{"formula": "Ba3HfNb2O9", "sg": "P4/mmm", "case": "neutral Ba vacancy (site 2 of 2), 30-atom cell, from the pure elements", "xc": "r2SCAN", "energy of formation [eV]": 3.37}
{"formula": "A15 Nb3Sn", "case": "neutral missing tin atom (V_{Sn}), 32-atom cell, Sn-rich", "xc": "LDA", "remark": "doubtful: it includes the strain energy of another functional's geometry", "energy of formation [eV]": 5.08}
{"formula": "ordered In0.5Ga0.5S0.25Se0.75", "sg": "P3m1", "case": "neutral missing selenium atom (V_{Se}) (site 2 of 3), under +1% of biaxial strain in the (0001) plane (on the ordered crystal's own axes), 32-atom cell, from the pure elements", "xc": "r²SCAN+D4+SOC", "remark": "doubtful: it includes the strain energy of another functional's geometry", "energy of formation [eV]": 3.47}
{"formula": "matlockite-type BaFBr", "sg": "P4/nmm", "case": "neutral bromine self-interstitial (Br_{i}), 24-atom cell, from the pure elements", "xc": "PBEsol", "energy of formation [eV]": 2.24}
{"formula": "ordered Hf0.2Zr0.4Ti0.4N", "sg": "C2/m", "case": "neutral hafnium-on-zirconium antisite defect (Hf_{Zr}), 30-atom cell, from the pure elements", "xc": "PET-OMat-S (machine-learned potential)", "energy of formation [eV]": -0.11}
{"formula": "Al2AsSb", "sg": "P-4m2", "case": "neutral Sb-on-As antisite, 32-atom cell, from the pure elements", "xc": "PBE+D3(BJ)", "remark": "doubtful: it includes the strain energy of another functional's geometry", "energy of formation [eV]": 0.50}
{"formula": "SnSi2O6", "sg": "C2/c", "case": "neutral missing silicon atom (V_{Si}), 36-atom cell, from the pure elements", "xc": "PBEsol+D3", "remark": "doubtful: it includes the strain energy of another functional's geometry", "energy of formation [eV]": 14.79}
{"formula": "LaGaTe3", "sg": "P3m1", "case": "neutral tellurium-on-gallium antisite defect (Te_{Ga}), 35-atom cell, from the pure elements", "xc": "PBE+D3(BJ)", "energy of formation [eV]": 1.60}
{"formula": "WRuN", "sg": "P4/nmm", "case": "neutral missing tungsten atom (V_{W}), 24-atom cell, from the pure elements", "xc": "LDA", "remark": "doubtful: it includes the strain energy of another functional's geometry", "energy of formation [eV]": -0.34}
{"formula": "ordered GaSe0.625S0.375", "sg": "P3m1", "case": "neutral missing gallium atom (V_{Ga}) (site 1 of 8), 48-atom cell, from the pure elements", "xc": "PBE+D3(BJ)", "energy of formation [eV]": 3.26}
{"formula": "orthorhombic perovskite KNbO3", "case": "neutral missing oxygen atom (V_{O}) (6-fold site), 30-atom cell, from the pure elements", "xc": "PBE", "energy of formation [eV]": 5.10}
{"formula": "ordered Ge0.5Si2.5N4", "sg": "F-43m", "case": "neutral missing nitrogen atom (V_{N}) (next to 4 Si), 28-atom cell, from the pure elements", "xc": "PBEsol", "energy of formation [eV]": 5.25}
{"formula": "ZrSi5N8", "sg": "I-4", "case": "neutral missing silicon atom (V_{Si}) (site 1 of 2), 28-atom cell, from the pure elements", "xc": "vdW-DF-cx", "remark": "doubtful: it includes the strain energy of another functional's geometry", "energy of formation [eV]": 7.25}
{"formula": "ordered MoS0.5Se0.5Te", "sg": "P3m1", "case": "neutral copper interstitial defect (Cu_{i}), 24-atom cell, from the pure elements", "xc": "PET-OMat-S+D3(BJ) (machine-learned potential)", "energy of formation [eV]": 1.12}
{"formula": "ordered Hf0.5Zr0.5SiO4", "sg": "I-4m2", "case": "neutral missing oxygen atom (V_{O}) (site 2 of 2), 36-atom cell, from the pure elements", "xc": "SevenNet-0 (machine-learned potential)", "energy of formation [eV]": 6.07}
{"formula": "SnSi5C6", "sg": "P3m1", "case": "neutral missing carbon atom (V_{C}) (site 4 of 6), 48-atom cell, from the pure elements", "xc": "BLYP", "remark": "doubtful: it includes the strain energy of another functional's geometry", "energy of formation [eV]": 3.94}
{"formula": "4H-SiC", "sg": "P63mc", "case": "neutral O interstitial, under -0.75% of biaxial strain in the (0001) plane, 32-atom cell, C-rich", "xc": "MACE-MPA-0+D3(BJ) (machine-learned potential)", "energy of formation [eV]": 2.13}
{"formula": "GeBi2Te4", "case": "neutral Ge-on-Te antisite (next to 6 Bi) in a sheet, under +3% of biaxial strain in its plane, 28-atom cell, from the pure elements", "xc": "MACE-MPA-0 (machine-learned potential)", "energy of formation [eV]": 1.63}
{"formula": "Ti4NbN5", "sg": "R-3m", "case": "neutral titanium-on-niobium antisite defect (Ti_{Nb}), 40-atom cell, from the pure elements", "xc": "PBEsol", "energy of formation [eV]": -1.42}
{"formula": "Ni3RuSi8", "sg": "Pm-3m", "case": "neutral missing silicon atom (V_{Si}), 24-atom cell, from the pure elements", "xc": "PET-OMat-S (machine-learned potential)", "energy of formation [eV]": 1.60}
{"formula": "Li4AlTaO6", "sg": "Amm2", "case": "neutral missing lithium atom (V_{Li}) (5-fold site), 36-atom cell, from the pure elements", "xc": "PBEsol", "energy of formation [eV]": 4.63}
{"formula": "MgIn2Se4", "sg": "R-3m", "case": "neutral In interstitial, 28-atom cell, from the pure elements", "xc": "rev-vdW-DF2", "energy of formation [eV]": 1.39}
{"formula": "ordered W0.5Mo0.5Se1.75Te0.25", "sg": "Pm", "case": "neutral selenium-on-tungsten antisite defect (Se_{W}) (next to 5 Se and 1 Te), 24-atom cell, from the pure elements", "xc": "PET-OMat-S (machine-learned potential)", "remark": "doubtful: it includes the strain energy of another functional's geometry", "energy of formation [eV]": 4.17}
{"formula": "SiGe", "sg": "Cm", "case": "neutral Si-on-Ge antisite (site 1 of 6), 36-atom cell, Si-rich", "xc": "optB86b-vdW", "remark": "doubtful: it includes the strain energy of another functional's geometry", "energy of formation [eV]": 0.27}
{"formula": "Ta5NbN3", "sg": "Cm", "case": "neutral tantalum self-interstitial (Ta_{i}), 27-atom cell, from the pure elements", "xc": "r2SCAN", "energy of formation [eV]": 9.56}
{"formula": "MoSi4C5", "sg": "P3m1", "case": "neutral Si vacancy (site 1 of 4), 40-atom cell, from the pure elements", "xc": "PBE", "energy of formation [eV]": 4.98}
{"formula": "Zr2AlN MAX phase", "case": "neutral hydrogen interstitial defect (H_{i}), 32-atom cell, from the pure elements", "xc": "revPBE", "remark": "doubtful: it includes the strain energy of another functional's geometry", "energy of formation [eV]": -0.10}
{"formula": "K2Te", "sg": "Fm-3m", "case": "neutral missing potassium atom (V_{K}), 24-atom cell, K-rich", "xc": "r2SCAN", "energy of formation [eV]": 3.03}
{"formula": "ordered Sn0.5Si2.5N4", "sg": "R-3m", "case": "neutral missing nitrogen atom (V_{N}) (next to 4 Si), 28-atom cell, from the pure elements", "xc": "PBEsol", "energy of formation [eV]": 4.88}
{"formula": "Ti4C3N", "sg": "Pm-3m", "case": "neutral carbon self-interstitial (C_{i}), 32-atom cell, from the pure elements", "xc": "PBE", "remark": "doubtful: it includes the strain energy of another functional's geometry", "energy of formation [eV]": 4.09}
{"formula": "ordered CaTe0.75Se0.25", "sg": "Pm-3m", "case": "neutral missing selenium atom (V_{Se}), 32-atom cell, from the pure elements", "xc": "PBE", "remark": "doubtful: it includes the strain energy of another functional's geometry", "energy of formation [eV]": 4.50}
{"formula": "Hf3P2", "sg": "Pnma", "case": "neutral missing hafnium atom (V_{Hf}) (site 1 of 3), 40-atom cell, Hf-rich", "xc": "PBEsol", "energy of formation [eV]": 3.08}